Computed values

the study of a defect (r2SCAN, against HSE06's band edges) run on alpha-BaZn2As2 (space group Pnma), H_i finished: defect's formation energy in mid-gap, under the growth that favours it = 1.52 eV
r2SCAN run on (110) orthorhombic YGaN2 surface (space group Pna21) finished: surface energy = 1.44 J/m²
RPA, on RPBE's structures run on YRh6Sb4 (space group P-6m2), (0001) surface finished: adsorption energy of CO in the RPA = -2.02 eV
r2SCAN run on rhombohedral Zn5Se4S (space group R3m) finished: net magnetic moment = 0.00 μB per atom
r2SCAN+rVV10 run on tetragonal CuZn2AlSe4 (space group I-42m) finished: elongation of the equilibrium shape = 1.05, flatness of the equilibrium shape = 1, share of the equilibrium shape on its main form of face = 48 %, mean surface energy of the equilibrium shape = 0.63 J/m², formation energy of a 5 nm particle = -0.673 eV per atom, sphericity of the equilibrium shape = 0.933
HSE06 run on orthorhombic ZnAlSbTe (space group Pmm2) finished: calculated least direct gap = 1.55 eV, calculated band gap with spin-orbit coupling = 1.18 eV
r2SCAN run on Cu2ZnGeTe3S (space group P1) finished: shear modulus = 29 GPa, Young's modulus = 74 GPa
r2SCAN run on monoclinic Ag2AuBr6 (space group P21/c) finished: density = 5.47 g/cm³, energy above competing phases = 17 meV/atom, cohesive energy = 2.21 eV/atom, states at Fermi level = 0.33 per eV per atom
r2SCAN+rVV10 run on (51-2) monoclinic CuHgInTe3 surface (space group Cm) finished: surface energy = 0.40 J/m²
PET-MAD, by classical dynamics at 300 K run on tetragonal La2MgSi2 (space group P4/mbm), temperature: 1200 finished: linear thermal expansion at 300 K in dynamics under a universal potential = 9.8 10⁻⁶/K
r2SCAN+rVV10 run on monoclinic Cu2Ga2TeSe3 (space group C2) finished: density = 5.74 g/cm³, energy above competing phases = 14 meV/atom, cohesive energy = 3.60 eV/atom
r2SCAN run on rhombohedral Sr6MgHf(BO3)6 (space group R-3) finished: net magnetic moment = 0.00 μB per atom
DD-r2SCANH with spin-orbit coupling run on monoclinic Mg8Cd8OSe8S7 (space group Cm) finished: calculated band gap = 2.72 eV
r2SCAN+rVV10 run on Sc3AlO (space group Pm-3m) finished: elongation of the equilibrium shape = 1, flatness of the equilibrium shape = 1, share of the equilibrium shape on its main form of face = 47 %, mean surface energy of the equilibrium shape = 1.574 J/m², formation energy of a 5 nm particle = -1.388 eV per atom, sphericity of the equilibrium shape = 0.94
r2SCAN run on (11-1) monoclinic Ni4Au2Si7 surface (space group C2/m), NM calculation finished: surface energy = 1.46 J/m²
r2SCAN run on monoclinic CoTeO4 (space group P21/c) finished: bulk modulus = 167 GPa
HSE06+D3 run on Ga2SbAs (space group I-42d) finished: formation energy = -0.29 eV per atom
r2SCAN run on (111) tetragonal Zr4PtGa surface (space group P4/mcc) finished: surface energy = 1.89 J/m²
r2SCAN run on hexagonal ScNi3Ga2 (space group P63/mmc) finished: mean energy of a set of vacancies = 1.36 eV
r2SCAN+rVV10 run on trigonal Li9AgCd2 (space group P-3m1) finished: volume = 17.6 Å³ per atom
HSE06 run on hexagonal silicon pyrophosphate (space group P63/m) finished: net magnetic moment = 0.00 μB per atom
harmonic phonons (r2SCAN+U, with PBEsol+U's Born charges) run on MoP2O7 (space group Pa-3) finished: lowest optical phonon at Γ (negative if imaginary) by r2SCAN+U = -191 cm⁻¹, highest phonon at Γ without the LO shift by r2SCAN+U = 1288 cm⁻¹, lowest phonon among the waves that double the cell (negative if imaginary) by r2SCAN+U = -253 cm⁻¹, most imaginary phonon (negative, or 0 if there is none) by r2SCAN+U = -253 cm⁻¹, top of the phonon spectrum by r2SCAN+U = 1293 cm⁻¹
r2SCAN run on trigonal PbAs2O6 (space group P-31m) finished: shear modulus = 62 GPa, Young's modulus = 160 GPa
r2SCAN+rVV10 run on cubic Ni3Zn (space group Pm-3m) finished: elongation of the equilibrium shape = 1, flatness of the equilibrium shape = 1, share of the equilibrium shape on its main form of face = 56 %, mean surface energy of the equilibrium shape = 2.298 J/m², formation energy of a 5 nm particle = 0.092 eV per atom, sphericity of the equilibrium shape = 0.95